SiHCl3 adsorbed on bare Si0.5Ge0.5(100), with buckled dimers (p(2×2)) (1.22 nm² cell) was studied in r2SCAN+rVV10 (remark: one random arrangement of the alloy), where its shortest adsorbate–surface Cl–Si distance (Cl of the adsorbate, Si of the surface) equals 2.99 angstrom.